Calculated properties

Within r2SCAN+U, Fe2CrO4 (chromium ferrite) (Cmc21) is found to have a magnetization M of 0.29 μ_B/atom. In experiments on Fe2CrO4 (Fd-3m), the saturation moment per atom is 0.286 μB. Cd2HgGd (Cmcm) was studied in r²SCAN, where its V/N equals 23.6 A^3/atom.